{"compound": "α-cristobalite SiO2(101) with 4.9 single silanols per nm²", "system": "band of the O-H stretch of weakly hydrogen-bonded OH bonded to Si (the lower in wavenumber of 2 such; 2 modes per cell) at the reacting site before the step O-H* + SiMe3(OMe) → O-SiMe2(OMe)* + CH4, 1.6 nm² cell", "method": "rev-vdW-DF2", "⟨d⟩ of the stretching bonds [Å]": 0.981}
{"compound": "Fe_3 on NH-terminated TiN(111), NH filling every site of the next N layer", "system": "lowest in energy among the heaped or upright isomers", "method": "r2SCAN+rVV10", "remark": "its magnetic state differs between methods; an idealized termination", "shortest intracluster Fe–Fe distance [Å]": 2.37, "nearest-neighbor distance to a surface N atom [Å]": 1.96, "Bader net charge on the supported cluster (positive = electron-deficient) [e]": 1.33, "net spin magnetisation of the cluster by Hirshfeld partitioning [Bohr magnetons]": 9.6, "energy to detach the cluster from the support with its shape held frozen (positive if bound) [eV]": 4.30}
{"compound": "P-4m2 InAlP₂ with 6.8×10²⁰ Cd atoms/cm³ occupying 6.25% of the In positions", "system": "ordered alloy, periodic dopants in charge state q = 0, undoped lattice parameters from r2SCAN, w/o SOC", "method": "TASK on r2SCAN geometries", "remark": "the same calculation in HSE06 missed its lab check; the band edge that is followed isn't the host's outermost in this method", "calculated shift in bandgap energy from the undoped to the doped crystal (host-like band edges) [eV]": -0.034}
{"compound": "surface reaction Si₃H₈* → SiH₃SiH₂SiH₂* + H* on CoSi (100), Co/Si-terminated, carrying 1.9 EtCp per nm² beforehand", "system": "lateral cell area: 1.56 nm²", "method": "RPBE//rev-vdW-DF2", "remark": "the barrier may be too low, as DFT didn't follow the whole path; the clean surface's cell may differ in width; the clean surface's value is doubtful", "difference in gas-referenced transition-state energy between the covered and clean surfaces (covered − clean) [eV]": 0.75}
{"compound": "the aqueous cleavage of the Si-N bond of Si(NHSiH3)(OH)2-NHSiH3 (a cluster model of silicon nitride) by H2F3⁻", "system": "3 further explicit waters, etchant at 1 mol/L, associative path", "method": "PBE0-D3(BJ)/SMD//B3LYP-D4", "remark": "this method missed its lab check; ωB97M-V's Si-N barriers are far below those from measured etch rates", "Gibbs free energy of activation ΔG‡ at 25 °C for the greatest climb from the reactants or any previously reached minimum [kJ/mol]": 55.5, "log10 of the reaction rate per bond in 1/s from the Eyring equation at 25 °C with 1 M etchant": 3.1}
{"compound": "amorphous In-Ga-Zn oxide (In:Ga:Zn = 1:3:6)", "system": "Zn atom (bonded to 4 O at 1.92 to 2.02 Å), defect-free, quenched sample 5", "method": "r2SCAN with semicore states", "remark": "such values missed their lab check; a learned potential made the glass", "⁶⁷Zn quadrupole coupling C_Q (eQV_zz/h) [MHz]": 24.7}
{"compound": "aqueous cleavage of the Si-Ge bond of Si(OH)2-Ge on an edge of a ten-atom cage cut from silicon and capped with H, as on a (100) face, with Si elsewhere (a cluster model of SiGe) by HF", "system": "extra explicit waters: 3, etchant: 1 M, mechanism: associative", "method": "LC-ωPBE-D3(BJ)/SMD//B3LYP-D4", "remark": "this method missed its lab check", "Gibbs energy change ΔG for forming the prereaction complex from the separated reactants at 25 °C [kJ/mol]": 17.4, "Gibbs energy of activation for TS1 measured from the separated reactants (Si-F formation and H transfer, 25 °C) [kJ/mol]": 57.5, "ΔG of the first intermediate (adduct) vs. separated reactants at 25 °C [kJ/mol]": 59.1, "relative Gibbs energy ΔG of INT2 (bond cleaved, incoming group bound to the central atom, 25 °C, separated reactants as zero) [kJ/mol]": 54.2, "TS3 Gibbs energy vs. free reactants (2 H transfers, 25 °C) [kJ/mol]": 57.7, "free energy of the product complex with respect to the isolated reactants at 25 °C [kJ/mol]": -63.7}
{"compound": "GaF₃ (011̄2) facet at its site of sixfold coordination", "system": "reaction Ga* + 3 F* + 2 HNMe2(g) → Ga vacancy + GaF(NMe2)2(g) + 2 HF(g) at a top Ga atom (originally bonded to 6 F), A = 2.01 nm² per surface cell", "method": "rev-vdW-DF2//r2SCAN+rVV10", "remark": "r2SCAN+rVV10 missed its lab check on which materials etch", "overall ΔE per removed atom [eV]": 4.31}
{"compound": "pristine MgO(100)", "system": "ordered monolayer of the amine C8H19N (R-NH2 → RNH2*, R = octyl), Γ = 4.55 molecules nm⁻², 2/cell", "method": "r2SCAN+rVV10 on rev-vdW-DF2 geometries", "remark": "not checked against measurements", "SAM formation energy per molecule vs the unfunctionalized surface and gas-phase precursor (negative if exothermic) [eV]": -1.31}
{"compound": "wurtzite GaN", "space_group": "P63mc", "system": "F on N's site next to Li on Ga's site, charge 0, Cs symmetry, local vibrational mode: the 4th highest of 6, in a phonon gap", "method": "DFT-r2SCAN", "mode kinetic energy fraction on the defect Li": 0.27, "fractional contribution to the mode's kinetic energy from the larger contributor of 2 nitrogen atoms 1.96 Å from the defect's lithium": 0.20, "proportion of the vibrational mode's kinetic energy carried by an N neighbour 1.96 Å away from the Li of the defect (lesser share of 2 such neighbours)": 0.19, "angle of the mode eigenvector to the crystallographic c axis at the defect's lithium atom [degrees]": 88}
{"compound": "aqueous-phase Ge–N bond scission by F⁻ in the model cluster GeF₃-NHGe(OH)₃ for the oxidised surface of germanium nitride", "system": "extra explicit waters: 3, etchant: 1 M, mechanism: associative", "method": "ωB97M-V/SMD//B3LYP-D4", "remark": "this method missed its lab check", "G(TS4) − G(separated reactants) for Ge-N cleavage at 25 °C [kJ/mol]": -48.3, "free energy of the product complex with respect to the isolated reactants at 25 °C [kJ/mol]": -81.2}
{"compound": "polar orthorhombic (Pca21) Hf0.5Zr0.5O2 with Ba on 3.12% of the cation sites and compensating vacancies on 1.56% of the O sites", "system": "clamped to the polar phase's (001) plane at -1% biaxial strain, in its own lowest orientation, one quasi-random Zr16Hf15BaO63 cell", "method": "r2SCAN+rVV10", "effective coordination number of O": 3.3, "average bond length lav of O [Å]": 2.129}
{"compound": "amorphous Ga-Zn-O with Ga:Zn = 1:2", "system": "Zn atom (bonded to 4 O; 3.32 Å from the defect) at an O vacancy (charge +2; the missing O was bonded to 4 Zn; nearest metals Zn at 1.9 Å, Zn at 2.1 Å, Zn at 2.4 Å, Zn at 3.0 Å and Zn at 3.3 Å)", "method": "DFT-r2SCAN", "remark": "such values missed their lab check; a learned potential made the glass", "⁶⁷Zn quadrupole coupling C_Q (eQV_zz/h) [MHz]": -18.6, "quadrupole asymmetry parameter η": 0.77}
{"compound": "an O vacancy in amorphous In-Zn oxide (In:Zn = 1:5)", "system": "mean over sites", "method": "HISS", "remark": "a learned potential made the glass; not checked against measurements; some of its traps are shallow in r2SCAN, and may ionise in a larger cell", "transition level ε(2+/0) measured down from the CBM [eV]": -0.15, "EC − ε(+2/0) after any downhill hop in each charge state [eV]": -0.22}
{"compound": "GaAlSb₂", "space_group": "P4̄m2", "system": "Mo replacing Al (Mo_Al), alloy with an ordered atomic arrangement", "method": "DFT-HSE06", "Mo–Sb nearest-neighbour bond length for charge 0 [Å]": 2.69, "displacement of Mo from the lattice site in charge state 0 [Å]": 0.12, "Mo–Sb nearest-neighbour bond length for charge -1 [Å]": 2.71, "displacement of Mo from the lattice site in charge state -1 [Å]": 0.08}
{"compound": "the product complex of the gas-phase ligand exchange Co(acac)2 + SiH2I2 → Co(acac)I + SiH2IOC(CH3)(CHC(CH3)(O))", "system": "quartet; acac: acetylacetonate", "method": "r2SCAN-D4//ωB97X-D3(BJ)", "remark": "not checked against measurements", "H − H(separated reactants) at 298 K [kJ/mol]": -83.3}
{"compound": "O vacancy near the o-HfO₂(100)/a-SiO₂ interface", "system": "a-SiO₂ side, 3.3 Å from interface 2, site with 2 Si nearest neighbors", "method": "DFT-HSE06", "remark": "one site in one model; a metastable level; this method missed its lab check", "thermodynamic transition level ε(+1/0) relative to the valence band maximum of amorphous SiO₂ [eV]": 1.31, "E_CBM(a-SiO₂) − ε(+1/0) [eV]": 6.16}
{"compound": "gaseous MnEt(CO)4", "system": "name: tetracarbonyl(ethyl)manganese", "method": "binary-encounter-Bethe (BEB) theory on Hartree-Fock orbitals with an ωB97M-V threshold", "remark": "not checked against measurements; its ionization threshold is unsure", "total ionisation cross section σ_ion for 8 eV electrons [Å²]": 0.00298, "total ionisation cross section σ_ion for 10 eV electrons [Å²]": 0.302, "total ionisation cross section σ_ion for 12 eV electrons [Å²]": 0.842, "total ionisation cross section σ_ion for 15 eV electrons [Å²]": 1.80, "total ionisation cross section σ_ion for 20 eV electrons [Å²]": 4.50, "total ionisation cross section σ_ion for 30 eV electrons [Å²]": 10.4}
{"compound": "subsurface interstitial O under the Si-terminated hexagonal MoSi2(10-11) surface", "system": "1.4 O atoms/nm², most stable site 2.15 to 4.3 Å deep", "method": "rev-vdW-DF2", "largest shift in a host atom's position [Å]": 0.45, "host-lattice distortion energy E_dist [eV]": 1.44}
{"compound": "zinc-blende SiGe", "system": "Ta replacing Si (Ta_Si), an ordered alloy, charge 0, spin 1/2, about D2d symmetry, nucleus: Si with 4 Ge at 2.39 to 2.40 Å, 7.87 Å from the atom with the most spin, mean of 8 alike", "method": "DFT-HSE06", "remark": "the isotropic part lacks core polarization", "isotropic hyperfine interaction with the ²⁹Si nucleus [MHz]": -1.48, "anisotropic ²⁹Si hyperfine constant b (A∥ = a + 2b) [MHz]": 0.09}
{"compound": "amorphous Ga-Zn-O with Ga:Zn = 2:1", "system": "O atom (bonded to 3 Ga; 3.33 Å from the defect) at interstitial H (charge +1; as a hydroxyl; nearest metals Ga at 2.4 Å, Zn at 2.5 Å, Ga at 2.6 Å, Ga at 3.0 Å and Ga at 3.1 Å)", "method": "LAK on r2SCAN geometries", "remark": "such values missed their lab check; a learned potential made the glass", "oxygen-17 quadrupolar coupling C_Q [MHz]": 5.76}
{"compound": "the second transition state in the aqueous cleavage of the Si-N bond of Si(OH)3-N(CH3)SiH3 (a cluster model of SiCN) by HF2⁻", "system": "3 further explicit waters, etchant at 1 mol/L, associative path; at this point: Si-N breaks", "method": "ωB97M-V/SMD//B3LYP-D4", "Wiberg bond index (WBI) for the Si-N bond to the departing group": 0.22, "IAO net charge q(Si) of the central atom [e]": 1.93, "IAO charge q(N) of the leaving atom [e]": -0.82}
{"compound": "amorphous In-Ga-O with In:Ga = 1:2", "system": "O atom (bonded to 2 In and 2 Ga; 3.38 Å from the defect) at interstitial H (charge -1; as H on metal; nearest metals Ga at 1.6 Å, In at 2.1 Å, Ga at 2.8 Å, Ga at 2.8 Å and Ga at 2.8 Å)", "method": "DFT-r2SCAN", "remark": "not checked against measurements; a learned potential made the glass; usually not the lowest form at this charge; without the cell's charged background, about 0.2 eV higher per unit of positive charge; with the core hole its sign may differ", "O 1s XPS binding energy shift (initial-state approximation) referenced to the mean of all O sites in the defect-free film [eV]": -0.26, "O 1s binding energy shift without final-state effects, relative to the same atom in the absence of the defect [eV]": -0.22}
{"compound": "the gas-phase ligand exchange IrCl3 + SiH2I2 → IrCl2I + SiH2ClI", "method": "CCSD(T)//ωB97X-D3(BJ)", "remark": "not checked against measurements; strong spin-orbit coupling is left out; its basis overbinds saddles with such heavy atoms, so the barrier is probably too low", "TS enthalpy relative to isolated reactants (triplet surface, T = 298 K) [kJ/mol]": -46.3}